Computed values

| formula | case | theory | remark | quadrupole coupling C_Q of ⁷¹Ga [MHz] |
|---|---|---|---|---|
| amorphous In-Ga oxide (In:Ga = 1:5) | Ga atom (bonded to 4 O; 3.26 Å from the defect) at an O vacancy holding one H (charge -1; as H on metal; the missing O was bonded to 1 In and 2 Ga; nearest metals In at 1.8 Å, Ga at 2.0 Å, Ga at 2.2 Å, Ga at 3.3 Å and Ga at 3.5 Å) | LAK on r2SCAN geometries | such values missed their lab check; a learned potential made the glass; metals trap two of the electrons, and in HSE06 such forms are almost never as stable as charge +1 | -19.7 |